{"compound": "RuAl", "space_group": "Pm-3m", "system": "step along [001] on the (110) surface, unreconstructed, one layer high, from the vicinal (320) surface with terraces 10.5 Å wide, lowest-energy edge termination in PBEsol at midway chemical potentials, whose least coordinated atom is Al with 8 neighbours, with 0.5 more Al atoms per period than the crystal and its terraces would have", "method": "LDA on rescaled PBEsol geometries", "remark": "such dipoles came out smaller than the few measured ones", "step-induced dipole moment μ per edge repeat (μ > 0 lowers the work function) [D]": 0.230}
{"compound": "O-covered Ir(111) (0.25 ML, fcc sites, 2×2)", "system": "Ru atom (bonded to H and 10 C) of intact adsorbed Ru(EtCp)2, coverage 0.98 × 10¹⁴ cm⁻²", "method": "r2SCAN on r2SCAN+rVV10 geometries", "remark": "partly dissociated, with a bond stretched by over 18%", "ground-state Bader charge of Ru [e]": 0.65, "Bader charge of Ru with the core hole (hole charge included) [e]": 0.36, "ΔN_Bader of the adsorbate (core-hole state minus ground state, overestimates charge transfer)": 0.68}
{"compound": "monoclinic HfO2(001) on amorphous SiO2", "system": "Hf atom (bonded to 7 O at 2.04 to 2.21 Å; 3.4 Å from the defect's centre; 4.1 Å into the monoclinic HfO2 from the interface) at interstitial H (charge +1; 4.8 Å into the monoclinic HfO2 from the interface) in a stack", "method": "DFT-HSE06", "remark": "one small model of the interface", "ground-state intrinsic atomic orbital (IAO) charge on the hafnium atom [e]": 1.54}
{"compound": "the gas-phase dissociative electron attachment e⁻ + MnMe(CO)2 → Mn(CO)2⁻ + CH3", "method": "PBE0-D3(BJ)//ωB97X-D3(BJ)", "remark": "not checked against measurements; a ground state's spin is unsure", "0 K thermochemical threshold energy [eV]": 1.33}
{"compound": "Mo", "space_group": "Im-3m", "system": "free-standing 1.71 nm diameter [110] nanowire, 65 atoms per repeat", "method": "RPBE on rescaled r2SCAN geometries", "electronic density of states at the Fermi energy, N(E_F) [states/(eV atom)]": 0.745}
{"compound": "Σ19 (532)[-111] symmetric tilt grain boundary in CsCl-type RhAl", "method": "DFT-r2SCAN", "remark": "not checked against measurements", "grain boundary energy [J/m2]": 1.346, "ΔV/A [Å]": 0.33}
{"compound": "wurtzite Al0.67Sc0.33N with Zn on 18.8% of the cation sites and compensating vacancies on 6.25% of the N sites", "system": "stress-free, one quasi-random Al23Sc16Zn9N45 cell, single domain", "method": "r2SCAN+rVV10", "remark": "this method missed its lab check", "piezoelectric charge coefficient (d33) [pm/V]": 29.2, "piezoelectric charge coefficient (d31) [pm/V]": -10.0, "piezoelectric charge coefficient (d15) [pm/V]": -2.0, "effective thin-film piezoelectric constant d33,f, clamped in plane, along c [pm/V]": 14.98}
{"compound": "gaseous Rh(CO)4", "system": "name: tetracarbonylrhodium", "method": "binary-encounter-Bethe (BEB) theory on Hartree-Fock orbitals with an ωB97M-V threshold", "remark": "not checked against measurements; Hartree-Fock's electronic state may differ from DFT's", "total EI cross section (50 eV) [Å²]": 12.7, "total EI cross section (70 eV) [Å²]": 14.3, "total EI cross section (100 eV) [Å²]": 14.8, "total EI cross section (200 eV) [Å²]": 12.8, "total EI cross section (500 eV) [Å²]": 8.07, "total EI cross section (1000 eV) [Å²]": 5.04}
{"compound": "monoclinic HfO2", "space_group": "P21/c", "system": "interstitial B, charge -2, spin 1/2, about C1 symmetry, nucleus: Hf with 7 O at 2.02 to 2.40 Å and 1 B at 2.66 Å, 2.66 Å from the atom with the most spin", "method": "PBEsol on HSE06 geometries", "remark": "hardly checked against measurements for such a metal; this charge is never the stable one; the orbital term is left out, and may be large; the isotropic part lacks core polarization", "¹⁷⁷Hf Fermi contact hyperfine interaction [MHz]": 28.4, "¹⁷⁷Hf dipolar HFC A_dip (A∥ = A_iso + 2A_dip) [MHz]": 2.05}
{"compound": "CH2 adsorbed on Ru(0001) precovered with 1.9 (EtCp) per nm²", "system": "1.59 nm² cell", "method": "RPBE//rev-vdW-DF2", "remark": "the same calculation in rev-vdW-DF2 missed its lab check on clean surfaces", "formation energy referenced to gas-phase CH4 and H2 [eV]": 1.17}
{"compound": "the CsCl-type RuAl(110) / about 10 Å of melt-quenched Ti2ON / CsCl-type RuAl(110) junction", "system": "the lowest in energy of 3 small samples, listed from the bottom up, close-packed rows parallel", "method": "LAK + Landauer transport", "remark": "the same calculation in r2SCAN missed its lab check on sharp joins of pure metals; a learned potential made the glass; the film is partly ordered", "RA [fΩ m²]": 8.14, "mean reflection coefficient for electrons [%]": 91.7, "ballistic Landauer conductance per unit area [×10¹⁵ S/m²]": 0.1127}
{"compound": "CH2CHOH_ads on platinum (111)", "method": "r2SCAN+rVV10//rev-vdW-DF2", "remark": "the same calculation in rev-vdW-DF2 missed its lab check on binding energies", "adsorption Gibbs free energy ΔG_ads(T, p) at T = 200 °C and p = 10 Pa, harmonic approximation [eV]": -0.49, "adsorption Gibbs free energy ΔG_ads(T, p) at T = 300 °C and p = 10 Pa, harmonic approximation [eV]": -0.22, "adsorption Gibbs free energy ΔG_ads(T, p) at T = 400 °C and p = 10 Pa, harmonic approximation [eV]": 0.04}
{"compound": "substitutional aluminum (Al_Ga) with additional hydrogen near the a-HfO2/a-InGa3Zn2O8 heterointerface", "system": "1.1 Å into the a-InGa3Zn2O8 from interface 1", "method": "DFT-HSE06", "remark": "one site in one model", "net spin magnetic moment in charge state -1 [μB]": 0.00}
{"compound": "the gas-phase dissociative electron attachment e⁻ + CHF=CF → CHFC + F⁻", "system": "parent molecule: 1,2-difluorovinyl radical", "method": "ωB97M-V//ωB97X-D3(BJ)", "remark": "not checked against measurements", "0 K thermochemical threshold energy [eV]": 0.93}
{"compound": "Al6Re", "space_group": "Cmcm", "system": "Al vacancy, the 8g Al site", "method": "r2SCAN + defect scattering theory", "remark": "not checked against measurements; only the initial slope, as a whole at.% may add far less; may not be converged with the cell's size", "isotropic average of the dilute-limit defect resistivity per at.% [μΩ cm per at.%]": 46.5, "dilute-limit defect resistivity per at.% for current along a [μΩ cm per at.%]": 75.2, "b-axis residual resistivity per atomic percent in the dilute limit [μΩ cm per at.%]": 34.9, "dilute-limit defect resistivity per at.% for current along c [μΩ cm per at.%]": 29.4}
{"compound": "GaP (gallium phosphide)", "space_group": "F-43m, cubic", "system": "substitutional Zn on the Ga sublattice at an anti-phase boundary on (110), after shear displacement parallel to the boundary plane, starting from the ideal structure, defect charge q = -1", "method": "PBEsol on rescaled r2SCAN geometries (VASP)", "remark": "not checked against measurements; the reference site may not be converged", "segregation energy at the site closest to the fault plane (negative = bound) [eV]": 0.200, "minimum segregation energy among sites near the fault, negative if attractive [eV]": -0.062}
{"compound": "Ti(NMe2)4 adsorbed on hydroxylated hexagonal La2O3(0001), with 10.0 OH per nm²", "system": "coverage 0.83 per nm², intact", "method": "HSE06-D3//r2SCAN+rVV10", "remark": "not checked against measurements; one of several forms of this termination; the surface is metastable, as it has a lower form", "electronic adsorption energy ΔE_ads, exothermic negative [eV]": -1.46}
{"compound": "substitutional N at the O site in a-InGaZnO with In:Ga:Zn = 2:1:3", "system": "host O site with Ga/Zn/Zn/In neighbours originally at 1.86/1.99/2.07/2.24 Å", "method": "HSE06 (relaxed in HSE06)", "remark": "a learned potential made the glass; not checked against measurements, and a related check on crystals missed; the RPA puts such levels lower in energy; one site in one model", "E_c − ε(+/−) [eV]": 1.24}
{"compound": "quartz (SiO2)", "space_group": "P3221, trigonal", "system": "silicon-site chromium, -1 charge state, S = 3/2, symmetry close to C2", "method": "PBEsol on HSE06 geometries", "N↑ − N↓ summed over all Cr atoms [electrons]": 2.67, "N↑ − N↓ summed over all O atoms [electrons]": 0.28, "N↑ − N↓ summed over all Si atoms [electrons]": 0.05}
{"compound": "4H-SiC", "system": "interstitial nitrogen adjacent to carbon-site phosphorus, global-minimum configuration found for each charge state", "method": "DFT-HSE06", "remark": "the pair may not be bound; not checked against measurements", "lowest principal value of the elastic dipole tensor for q = +2, E_F = E_VBM (positive = expansive) [eV]": 1.6, "middle principal elastic dipole moment at charge +2, Fermi level at VBM (sign convention: positive expands the crystal) [eV]": 29.1, "elastic dipole tensor, max. principal value (q = +2, E_F at VBM, > 0 for expansion) [eV]": 47.9}
{"compound": "amorphous Al2O3 layer contacted on both sides by Mo(110)", "system": "Mo atom (bonded to 10 Mo at 2.56 to 3.20 Å and 1 Al at 2.57 Å; in the electrode's outer plane) in a stack", "method": "LAK ΔSCF on r2SCAN geometries", "remark": "atoms' shifts narrowly missed their lab check; one small model of the interface; the stack has a lower, rebuilt form", "Fermi-level-referenced Mo 3d5/2 binding energy (calibrated with one measured line) [eV]": 227.59, "Mo 3d core-level shift relative to the mean binding energy inside the electrode [eV]": -0.53}
{"compound": "the gas-phase reaction AgCl(vtms) → AgCl + SiMe3(vinyl)", "system": "vtms: vinyltrimethylsilane", "method": "CCSD(T)//PBE0-D3(BJ)", "remark": "not checked against measurements", "DH_298 (bond dissociation enthalpy) [kJ mol⁻¹]": 133.6}
{"compound": "gaseous Ti(OEt)2", "system": "name: diethoxotitanium", "method": "ωB97M-V//ωB97X-D3(BJ)", "Ti(4s) character of the hole left by vertical ionisation [%]": 51, "Ti(3d) character of the hole left by vertical ionisation [%]": 45, "root-mean-square orbital radius r_rms of the electron removed by vertical ionization [Å]": 1.6}
{"compound": "the aqueous cleavage of the Si-O bond of Si(OH)3-OSiH3 (a cluster model of SiO2) by F⁻ with NH4⁺", "system": "3 further explicit waters, etchant at 1 mol/L, its parts already together, associative path", "method": "ωB97M-V/C-PCM//B3LYP-D4", "remark": "this method missed its lab check", "overall free-energy barrier ΔG‡ (25 °C, largest climb from the reactants or any earlier minimum) [kJ mol⁻¹]": 59.1, "common logarithm of the transition-state theory (TST) rate per bond per second with 1 molar pre-associated etchant at 25 °C": 2.4}
{"compound": "Ta(CH3)3Cl2 adsorbate on Al3Ta(110), Al-terminated", "method": "r2SCAN+rVV10//rev-vdW-DF2", "remark": "the same calculation in rev-vdW-DF2 missed its lab check on binding energies; an adsorbed state has a lower form, perhaps behind a barrier", "adsorption Gibbs free energy ΔG_ads(T, p) at T = 200 °C and p = 10 Pa, harmonic approximation [eV]": 0.71, "adsorption Gibbs free energy ΔG_ads(T, p) at T = 300 °C and p = 10 Pa, harmonic approximation [eV]": 0.97, "adsorption Gibbs free energy ΔG_ads(T, p) at T = 400 °C and p = 10 Pa, harmonic approximation [eV]": 1.22}
{"compound": "Si", "system": "interstitial carbon adjacent to a boron substitutional, charge +1, atom: Si with 1 C at 2.05 Å, 3 Si at 2.35 to 2.40 Å and 1 B at 2.65 Å, 2.0 Å from the defect", "method": "PBEsol ΔSCF on r2SCAN geometries", "remark": "such values missed their lab check; one k-point can split like atoms by about 0.3 eV; the frozen core may make Si's shifts 10 to 20% too large", "Si 2p XPS chemical shift relative to the defect-free host [eV]": 1.03}
{"compound": "bare, unpassivated (110) NiAl", "system": "surface Al atom (bonded to 6 Ni and 4 Al, and to B of the adsorbate; level with the adsorbate-free surface's top heavy atom; one of 2 alike) beside reacted B2H6 (split into B2H5 (on Al and Ni) and H (on Ni)), coverage 1.08 × 10¹⁴ cm⁻²", "method": "r2SCAN on r2SCAN+rVV10 geometries", "remark": "other products may be lower", "ground-state Bader charge of Al [e]": 1.75, "Bader charge of Al with the core hole (hole charge included) [e]": 0.17, "initial-state ΔBE(Al 2p3/2) range across like atoms (max − min) [eV]": 0.07}
{"compound": "a random fcc Cu0.75Zn0.25 alloy", "method": "DFT-r2SCAN", "mean q_Bader(Zn) [e]": 0.18, "mean q_Bader(Cu) [e]": -0.06}
{"compound": "TiN(111) with a full NH adlayer extending the nitrogen sublattice", "system": "Mo atom (in ClMoO2; bonded to 2 O and Cl, and to N of the surface) of the adsorbed product of the step N-H* + MoO2Cl2 → N-MoO2Cl* + HCl, coverage 1.08 × 10¹⁴ cm⁻²", "method": "r2SCAN ΔSCF on r2SCAN+rVV10 geometries", "remark": "not checked against measurements; an idealized termination; the product may have lower forms; less sure for a transition metal in a compound", "Mo 3d5/2 core-level shift (CLS) referenced to Mo with 2 O and 2 Cl neighbors in the free MoO2Cl2 molecule, with the adsorbate-free substrate's work function added [eV]": -6.64, "initial-state component of the Mo 3d5/2 chemical shift with respect to molybdenum bonded to 2 oxygen and 2 chlorine atoms in gaseous MoO2Cl2, after adding the work function of the surface before adsorption [eV]": -2.98, "final-state (screening) part of the Mo 3d5/2 shift (relative to Mo bonded to 2 O and 2 Cl in gaseous MoO2Cl2, after adding the adsorbate-free surface's work function) [eV]": -3.66}
{"compound": "MgO (magnesium oxide)", "system": "magnesium-site tin, defect charge +2, concentration 1e20 cm⁻³, carrier-phonon scattering not included", "method": "HSE06 (partly with r2SCAN force constants) + T-matrix and Boltzmann transport", "remark": "the same calculation in r2SCAN missed its lab check on dopants that give free carriers; the defect's scattering is probably a little low", "average defect scattering rate of 2 THz phonons from the force-constant difference alone [ns⁻¹]": 0.13, "average defect scattering rate of 3 THz phonons from the force-constant difference alone [ns⁻¹]": 0.71, "average defect scattering rate of 4 THz phonons from the force-constant difference alone [ns⁻¹]": 1.9, "average defect scattering rate of 6 THz phonons from the force-constant difference alone [ns⁻¹]": 9.4, "average defect scattering rate of 8 THz phonons from the force-constant difference alone [ns⁻¹]": 67, "average defect scattering rate of 12 THz phonons from the force-constant difference alone [ns⁻¹]": 190}
{"compound": "tetragonal (P42/nmc) Hf0.5Zr0.5O2 with B on 6.25% of the cation sites and compensating vacancies on 1.56% of the O sites", "system": "stress-free, one quasi-random Hf15Zr15B2O63 cell", "method": "DFT-HSE06", "remark": "the same calculation in r2SCAN+rVV10 missed its lab check; the tetragonal cell is distorted, and is tetragonal only on average", "mean strain-clamped static permittivity, electronic plus ionic": 27.5, "lowest principal clamped static permittivity ε^S": 23.3, "intermediate principal static dielectric constant at constant strain": 27.2, "ε_max^S (static, largest principal value)": 31.9}
{"compound": "Si-Si scission by H2F3⁻(aq) (Si model cluster: Si(SiH3)2(OH)-SiH3)", "system": "explicit solvation by 3 further H2O, 1 mol dm⁻³ etchant, by an associative mechanism", "method": "r2SCAN-D4/SMD//B3LYP-D4", "remark": "this method missed its lab check; the change with temperature is unreliable", "decadic logarithm of the Eyring–Polanyi rate per bond in s⁻¹ at 80 °C with etchant at 1 mol dm⁻³": 0.1}